Simulation summary

When the Al$_{Zn}$ defect (site 3 of 6) in ordered ZnS$_{0.125}$Se$_{0.875}$ [P1, triclinic] (1-in-24 replacement) is calculated with r2SCAN, the cell parameter a is 6.921 angstrom, the b is 7.665 angstrom, the c-axis lattice parameter is 7.665 angstrom, the average distance from the impurity site to the 4 nearest atoms is 2.418 angstrom and the ΔV$_{atom}$/V$_{atom}$ is 1.132 %.